Calculated properties

HSE06 hybrid DFT gives Mg on C's site in C in Fd-3m (charge -2) (remark: from a small supercell, whose images affect the defect strongly) a Mg-C bond length (4 nearest C atoms) of 1.82 angstrom and a Mg–C stretching force constant for the 4 nearest C neighbors of 26.3 eV/Å².

r2SCAN meta-GGA predicts that the point defect Mg_i in 3C-carborundum (in the q = +2 charge state) has a Mg-C bond length (4 nearest C atoms) of 1.95 angstrom, a Mg–C stretching force constant for the 4 nearest C neighbors of 12.4 eV/Å², a Mg-Si bond length (6 nearest Si atoms) of 2.36 angstrom and a Mg–Si stretching force constant for the 6 nearest Si neighbors of 9.1 eV/Å².